As3 Ga8 Sb5 [No. 38], neutral Ga antisite on the As site (site 2 of 2), 32-atom supercell, referenced to the pure elements
functional: r²SCAN
E<sub>form</sub>: 1.69 eV

Zr2TiN [Immm], neutral C interstitial, 36-atom cell, from the pure elements
functional: r2SCAN+SOC
E<sub>form</sub>: -2.03 eV

C8 Si5 W3 [No. 8], neutral Si antisite on the C site (site 4 of 8), 32-atom supercell, referenced to the pure elements
functional: r²SCAN
E<sub>form</sub>: 2.54 eV

Al8 Co4 Sc1 [No. 139], neutral Al antisite on the Co site, 26-atom supercell, referenced to the pure elements
functional: PBEsol
remark: doubtful: it relaxed to a cell whose proportions differ from the given one's by over 8%
E<sub>form</sub>: 1.07 eV

As1 Ga8 Sb7 [No. 38], neutral As antisite on the Sb site (site 1 of 4), 32-atom supercell, referenced to the pure elements
functional: PBEsol
E<sub>form</sub>: -0.21 eV

RbEuO2 [R-3m], neutral Rb vacancy, 28-atom cell, from the pure elements
functional: PET-OMat-S (machine-learned potential)
E<sub>form</sub>: 1.75 eV

C1 Si8 Sn1 [No. 8], neutral Si vacancy (site 1 of 8), 30-atom supercell, referenced to the pure elements
functional: r²SCAN
remark: doubtful: a reported test of magnetic order or of stability may not show what is said of it
E<sub>form</sub>: 1.06 eV

Li1 O6 Pb2 Sc1 [No. 146], neutral Li vacancy, 40-atom supercell, referenced to the pure elements
functional: r²SCAN
E<sub>form</sub>: 5.85 eV

Fe3 Ir1 Sc2 [No. 166], neutral Ir antisite on the Fe site, 24-atom supercell, referenced to the pure elements
functional: r²SCAN
E<sub>form</sub>: -1.05 eV

WTlOBr4 [C2/m], neutral Br vacancy (site 2 of 2), 28-atom cell, from the pure elements
functional: BEEF-vdW
remark: doubtful: it includes the strain energy of another functional's geometry
E<sub>form</sub>: 1.99 eV

VCo5Zn2 [I4/mmm], neutral Zn vacancy, 32-atom cell, from the pure elements
functional: PET-OMat-S (machine-learned potential)
E<sub>form</sub>: 1.57 eV

K1 Na1 O6 Ta2 [No. 38], neutral Na vacancy, 40-atom supercell, referenced to the pure elements
functional: r²SCAN
E<sub>form</sub>: 4.62 eV

Zr5Ge2Sb [Fmmm], neutral Zr-on-Ge antisite, 32-atom cell, from the pure elements
functional: HSE06
remark: doubtful: it includes the strain energy of another functional's geometry
E<sub>form</sub>: 3.47 eV

Zr2GaSb3 [P-4m2], neutral Ga-on-Zr antisite, 24-atom cell, from the pure elements
functional: optB88-vdW
remark: doubtful: it includes the strain energy of another functional's geometry
E<sub>form</sub>: 3.19 eV

Cr1 Na2 O4 [No. 121], neutral Na vacancy, 28-atom supercell, referenced to the pure elements
functional: PBEsol
E<sub>form</sub>: 4.90 eV

tetragonal Rb<sub>2</sub>TeI<sub>6</sub>, neutral Te vacancy, 36-atom supercell, referenced to the pure elements
functional: HSE06
remark: doubtful: the cell, or its vacuum, may be too small for this result
E<sub>form</sub>: 2.49 eV